{"compound": "chlorinated m-HfO2(-111) with 9.2 Cl/nm²", "system": "ligand transfer Cl* + BBr3 → Br* + BClBr2, which hands Br to a top Hf atom (originally bonded to 4 O and 3 Cl), lateral cell area of 1.31 nm²", "method": "r2SCAN+rVV10", "remark": "includes the strain of a crowded layer", "r(Br-Hf) at the TS, bond formed [Å]": 2.92, "r(B-Cl) at the TS, bond formed [Å]": 1.86, "boron-bromine distance in the transition-state geometry, for the bond that breaks [Å]": 2.11, "Cl-Hf distance at the transition state, a bond that the reaction breaks, shorter of two [Å]": 3.39, "Cl–Hf distance at the saddle point, longer of two bonds broken by the reaction [Å]": 3.87, "lower limit of the imaginary vibrational frequency at the transition state [cm⁻¹]": 30}